Computed values

amorphous InGaZnO4, Zn atom (bonded to 5 O; 3.13 Å from the defect) at interstitial H (charge +1; as a hydroxyl; nearest metals Ga at 2.5 Å, Ga at 2.6 Å, In at 2.6 Å, Ga at 2.9 Å and Zn at 3.1 Å); r²SCAN (remark: such values missed their lab check; a learned potential made the glass); ⁶⁷Zn quadrupole coupling constant (C_Q): 29.6 MHz; EFG asymmetry parameter η: 0.44
amorphous In-Zn oxide (In:Zn = 1:3), Zn atom (bonded to 4 O; to 5 O without the defect; 2.74 Å from the defect) at interstitial H (charge -1; as H on metal; nearest metals Zn at 1.7 Å, Zn at 1.8 Å, In at 2.7 Å, Zn at 2.7 Å and Zn at 2.9 Å); HSE06 on r2SCAN geometries (remark: such values missed their lab check; a learned potential made the glass; usually not the lowest form at this charge; the sign means little, as η is near 1); ⁶⁷Zn quadrupole coupling constant (C_Q): 26.6 MHz
amorphous oxide with a metal composition of In:Ga:Zn = 5:1:6, Zn atom (bonded to 5 O at 2.02 to 2.24 Å), quenched structure 2, no defects; r2SCAN with semicore states (remark: such values missed their lab check; a learned potential made the glass); ⁶⁷Zn quadrupole coupling constant (C_Q): 19.3 MHz
amorphous In-Ga-Zn oxide (In:Ga:Zn = 1:3:2), Zn atom (bonded to 4 O; to 5 O without the defect; 2.32 Å from the defect) at an O vacancy holding two H (charge 0; as two H on metals; the missing O was bonded to 1 In, 1 Ga and 2 Zn; nearest metals Zn at 1.7 Å, Ga at 1.9 Å, Zn at 2.3 Å, In at 2.4 Å and Zn at 3.5 Å); LAK on r2SCAN geometries (remark: such values missed their lab check; a learned potential made the glass); ⁶⁷Zn quadrupole coupling constant (C_Q): 28.1 MHz